{"formula": "slab of AlN(0001) passivated with NH2 on ¾ of its uppermost Al atoms and NH3 on the remaining ¼, at an added HCl coverage of 1.0 per nm²", "case": "removal of one surface atom as NH3(g), 1.00 nm² cell", "xc": "r2SCAN+rVV10", "remark": "not checked against measurements; a rebuilt layer, which a real surface needn't reach; an upper bound; the polar slab has an unscreened field", "removal energy at the easiest site found, with any ligands taken from the surface [eV]": 2.02}
{"formula": "Sn on Ga's site with added H near the interface of amorphous SiO2 on β-Ga2O3(-201)", "case": "2.6 Å into the β-Ga2O3 from interface 1", "xc": "HSE06", "remark": "one site in one model; its depth differs with its charge", "integrated spin density in charge state +1 [μB]": 1, "peak single-atom spin from Hirshfeld population analysis, on Ga, in the +1 charge state [μB]": 0.53}
{"formula": "wurtzite ZnO with Ce on 4.17% of the cation sites and compensating vacancies on 4.17% of the cation sites", "case": "stress-free, one quasi-random Zn44Ce2O48 cell, single domain", "xc": "LDA", "remark": "not checked against measurements", "C11 [GPa]": 200, "C12 [GPa]": 122, "C13 [GPa]": 111, "C33 [GPa]": 225, "C44 [GPa]": 37}
{"formula": "thermal ALD of CoAl on Al/Co-terminated CoAl(110) from CoCp2, then AlI3, then H2", "case": "doses: 10 Pa for 2 s then 100 Pa for 10 s then 100 Pa for 10 s, with 5 s purges", "xc": "a mean-field microkinetic model on rev-vdW-DF2 (worse than guessing on published processes)", "remark": "this model missed its lab check; the model has no sink for the precursor's carbon, so any that stays limits growth; no growth of CoAl; that may be false, as this functional puts deposition too far uphill", "net Al gain per ALD cycle at a substrate temperature of 200 °C [atoms/nm²]": 0.00, "net Co gain per ALD cycle at a substrate temperature of 200 °C [atoms/nm²]": 0.00}
{"formula": "reaction SiCH3* → CH3* + Si* on Ni-terminated δ-Ni2Si(100) (axes b < a < c) precovered with 13.4 Si per nm²", "case": "1.05 nm² cell", "xc": "RPBE//rev-vdW-DF2", "remark": "the surface itself rearranges", "intrinsic activation energy of the surface step, from the adsorbed reactant [eV]": 1.50, "reverse activation energy relative to the separately adsorbed products [eV]": 1.99, "difference in gas-referenced transition-state energy between the covered and clean surfaces (covered − clean) [eV]": 1.11}
{"formula": "gaseous acac", "case": "name: the neutral radical of the acetylacetonato ligand", "xc": "binary-encounter-Bethe (BEB) theory on G0W0 levels//ωB97X-D3(BJ)", "remark": "not checked against measurements", "energy of the electron-impact ionisation cross-section maximum [eV]": 83}
{"formula": "OH-terminated amorphous HfO2 (6.7 OH nm⁻²)", "case": "Al atom (in CH4AlO; bonded to O and C, and to 2 O of the surface) of the adsorbed product of the step O-AlMe2* + H2O → O-AlMe(OH)* + CH4 (earlier: AlMe3 monomer binds at O-H and loses Me as CH4), coverage 0.84 per nm²", "xc": "PBEsol ΔSCF on r2SCAN+rVV10 geometries", "remark": "not checked against measurements; one small patch, and a learned potential made the glass; the product may have lower forms", "Al 2p3/2 binding energy shift relative to Al bonded to 3 C in gas-phase trimethylaluminum [eV]": -1.18}
{"formula": "O vacancy near the interface of the (001) face of monoclinic ZrO2 on amorphous SiO2", "case": "5.9 Å into the monoclinic ZrO2 from interface 2, at a site bonded to 3 Zr", "xc": "HSE06", "remark": "one site in one model; this method missed its lab check", "trap level Et(+2/+1) above EV of monoclinic ZrO2 [eV]": 3.78, "(+2/+1) charge-state transition energy measured downward from the bottom of the monoclinic ZrO2 conduction band [eV]": 1.43, "defect level (+2/+1) above EV of a-SiO2 [eV]": 4.38, "depth of the (+2/+1) defect level below the conduction band edge of amorphous SiO2 [eV]": 3.09, "trap level Et(+1/0) above EV of monoclinic ZrO2 [eV]": 4.17, "(+1/0) charge-state transition energy measured downward from the bottom of the monoclinic ZrO2 conduction band [eV]": 1.04}
{"formula": "interstitial O near the interface of amorphous HfO2 on amorphous SiO2", "case": "1.0 Å into the amorphous HfO2 from interface 2, bonded to 2 Hf + 1 O at charge +2, bonded to 2 Hf + 1 Si at charge -2", "xc": "HISS", "remark": "one site in one model; a metastable level in HSE06; the same calculation in HSE06 missed its lab check", "defect level (+2/+1) above EV of a-HfO2 [eV]": 2.15}
{"formula": "β-Si3N4", "case": "Ga_Si, neutral, 1 unpaired electron, 1e20 defects/cm³, averaged over directions", "xc": "HSE06 (partly with r2SCAN force constants) + T-matrix and Boltzmann transport", "remark": "the same calculation in r2SCAN missed its lab check; leaves out scattering by the defect's spin or reorientation; may not be converged in the phonon mesh; this method makes the pure crystal's conductivity far too high", "lattice thermal conductivity κL at 300 K for a boundary mean free path of 20 nm [W/m-K]": 16.6, "lattice thermal conductivity κL at 300 K for a boundary mean free path of 100 nm [W/m-K]": 29.8, "lattice thermal conductivity κL at 300 K for a boundary mean free path of 1000 nm [W/m-K]": 49.5}
{"formula": "cubic GaP", "case": "Cd_Ga–Zn_Ga, charge -1, spin 1/2, about Cs symmetry, nucleus: Ga with 4 P at 2.31 to 2.37 Å, 2.31 Å from the atom with the most spin, mean of 2 alike", "xc": "PBEsol on HSE06 geometries", "remark": "the isotropic part lacks core polarization", "isotropic hf interaction constant a of ⁶⁹Ga [MHz]": -24.3, "anisotropic part (A∥ − a_iso)/2 of the ⁶⁹Ga hyperfine interaction [MHz]": -0.82}
{"formula": "Pd at the Σ7 (0001) twist grain boundary in hcp Ru", "case": "substituting on the most open Ru site, one solute atom per 1.33 nm²", "xc": "r2SCAN", "remark": "this method missed its lab check", "solute segregation energy, referenced to a substitutional site in bulk Ru (negative values favour segregation) [eV]": -0.44}
{"formula": "amorphous mixed oxide of indium, gallium and zinc in the atomic proportions 3:2:1", "case": "O atom (neighbours Ga at 1.87 Å (which has 4 O), Zn at 1.95 Å (4 O), In at 2.07 Å (4 O); 3.2 Å from the defect) at an O vacancy (charge +2; the missing O was bonded to 1 In and 2 Ga; nearest metals In at 1.9 Å, Ga at 2.2 Å, Ga at 2.7 Å, Ga at 3.4 Å and Ga at 3.5 Å), 1 eV broadening, energy scale calibrated to ZnO's measured peak", "xc": "r2SCAN with half a core hole", "remark": "not checked against measurements; a learned potential made the glass; includes a lasting rearrangement of the glass", "maximum cross-section σ_max of the 1st of 3 O K-edge absorption peaks [Mb]": 1.32, "O K-edge XAS intensity at the top of peak 2 of 3 (as a cross section) [Mb]": 0.54, "σ_peak (O K-edge XAS, peak 3 of 3) [Mb]": 0.45}
{"formula": "perovskite-type CaTiO3/CaZrO3 superlattice with (111) interfaces", "case": "1 and 1 cation planes in turn, stress-free, space group P21/c", "xc": "HSE06 on r2SCAN+rVV10 geometries", "remark": "not checked against measurements", "calculated band gap Eg [eV]": 4.62}
{"formula": "bare Mo(110)", "case": "band of the antisymmetric deformation of CH3 bonded to C (one mode per cell) at the reacting site before the step Et* → CH2=CH2* + H* (earlier: Et is adsorbed alone), 1.1 nm² cell", "xc": "r2SCAN+rVV10", "remark": "not checked against measurements", "out-of-plane IR intensity per cell [km/mol]": 0.0}
{"formula": "Hf", "sg": "P63/mmc, no. 194", "case": "Li_i migration", "xc": "RPBE on r2SCAN geometries", "remark": "the same calculation in r2SCAN missed its lab check", "height of the highest saddle point above the substitutional configuration of the diffusing atom [eV]": 2.25}